DFT results

We ran DFT (LDA) on ScYO3 (R-3) and found that its ΔHf is -3.87 eV/atom.
When SnZrGe2O8 (Pmm2, No. 25) is calculated with DFT-PBEsol, the ΔHf is -1.97 eV/atom.
When SrAg2Si2 (I4/mmm, No. 139) is calculated with revPBE, the ΔHf is -0.32 eV/atom.
We ran rSCAN on ZnTe (Cmcm, No. 63) (remark: doubtful: it includes the strain energy of another functional's geometry) and found that its ΔHf is -0.19 eV/atom. When ZnTe (zincblende, F-43m) is measured, the formation enthalpy is -120.5 kJ/mol (298 K).
When Pd2Ni2PtSi3 (Pm, No. 6) is calculated with PET-OMat-S (machine-learned potential), the ΔHf is -0.41 eV/atom.
When ZnSiN2 (P3m1, No. 156) is calculated with PET-OMAD-S (machine-learned potential), the ΔHf is -0.62 eV/atom.
We ran DFT-PBE on Pb2GeTe3 (P3m1, No. 156) and found that its ΔHf is -0.31 eV/atom.
When TlCoAlF6 (P321) is calculated with PBE+U, the ΔHf is -2.82 eV/atom.